Computed values

| Compound | Space group | System | Method | Result | experiment |
|---|---|---|---|---|---|
| orthorhombic Sr$_4$Li$_4$Sb$_3$As | Pmc2$_1$ | - | DFT-r2SCAN | E$_f$ -1.15 eV atom⁻¹ | - |
| rhombohedral ReAuN$_2$ | R$\bar{3}$m | - | DFT-r2SCAN | bulk modulus 243 GPa | - |
| Mo3Ge5 | P-4n2 | - | DFT-r2SCAN | E$_f$ -0.06 eV atom⁻¹ | - |
| tetragonal AlNi$_2$Hf$_2$Sb | I$\bar{4}$2d | (1 0 3) facet, no spin | DFT-r2SCAN | E$_{surf}$ 2.12 J/m^2 | - |
| orthorhombic CdBiO$_2$Br | Amm2 | (1 0 0) facet | r2SCAN+D4 | E$_{surf}$ 0.64 J/m^2 | - |
| cubic CuTi$_{27}$C$_{26}$ | Fm$\bar{3}$m | no spin | DFT-r2SCAN | mass density 4.98 g/cm3; E$_{coh}$ 6.99 eV atom⁻¹; DOS at E$_F$ 0.191 per eV per atom | - |
| YMgTa2N5 | Cmcm | - | DFT-HSE06 | calculated min. direct gap 1.34 eV; mass density 8.80 g/cm3; formation energy with respect to competing phases 3 meV/atom | - |
| trigonal Bi$_3$Cu$_4$Y$_5$ | P$\bar{3}$m1 | (01$\bar{1}$2) facet | DFT-r2SCAN | E$_{surf}$ 0.85 J/m^2 | - |
| orthorhombic Na$_3$SbO | Cmc2$_1$ | - | r2SCAN+rVV10 | bulk modulus 26 GPa | - |
| Ni(BF4)F | P4/n | - | r2SCAN+U | G-modulus 36 GPa; elastic modulus (E) 87 GPa | - |
| triclinic Ba$_{24}$N$_8$BrF$_{23}$ | P1 | - | r2SCANh | mass density 5.06 g/cm3 | - |
| tetragonal Ni$_2$MgSi$_2$ | I4/mmm | (1 0 3) facet, no spin | DFT-r2SCAN | E$_{vac}$ − E$_F$ 4.45 eV | - |
| trigonal WTeO$_6$ | P$\bar{3}$m1 | - | r2SCAN+U | bulk modulus 110 GPa | - |
| BaRuIn3 | Pm-3m | - | DFT-r2SCAN | mass density 6.94 g/cm3; formation energy with respect to competing phases 63 meV/atom; E$_{coh}$ 3.50 eV atom⁻¹; DOS at E$_F$ 0.55 per eV per atom | - |
| triclinic Pd$_5$Ca$_2$O$_{12}$ | P$\bar{1}$ | - | DFT-r2SCAN | magnetic moment 0.00 μB per atom | - |
| Ti3N4 | P-3m1 | - | DFT-r2SCAN | mean atomic volume 9.5 Å3/atom | - |
| WSb2O6 | P21/c | - | DFT-r2SCAN | bulk modulus 69 GPa | - |
| rhombohedral YLa$_3$Te$_6$ | R3 | - | r2SCAN+rVV10 | mass density 5.34 g/cm3; formation energy with respect to competing phases 117 meV/atom; E$_{coh}$ 4.93 eV atom⁻¹ | - |
| tetragonal ZnZrP$_2$O$_8$ | I$\bar{4}$m2 | - | DFT-r2SCAN | bulk modulus 179 GPa | - |
| cubic Sc$_3$AsSe$_3$ | I4$_1$32 | - | DFT-r2SCAN | mass density 4.56 g/cm3; formation energy with respect to competing phases 7 meV/atom; E$_{coh}$ 5.07 eV atom⁻¹ | - |
| Sr2MgWO6 | I4/m | - | r2SCAN+rVV10 | mass density 6.51 g/cm3; formation energy with respect to competing phases -59 meV/atom; E$_{coh}$ 6.19 eV atom⁻¹ | - |
| rhombohedral AlTa$_2$C | R$\bar{3}$m | - | DFT-r2SCAN | calculated band-gap energy 0.00 eV | AlTa2C (211 MAX phase, P63/mmc): band gap 0 eV (a metal, no gap) |
| triclinic WTi$_2$Cr$_3$O$_{16}$ | P$\bar{1}$ | - | r2SCAN+rVV10 | G-modulus 34 GPa; elastic modulus (E) 78 GPa | - |
| tetragonal Ag$_2$Ru$_2$ZrSc$_2$ | I4/mmm | - | DFT-r2SCAN | E$_f$ -0.53 eV atom⁻¹ | - |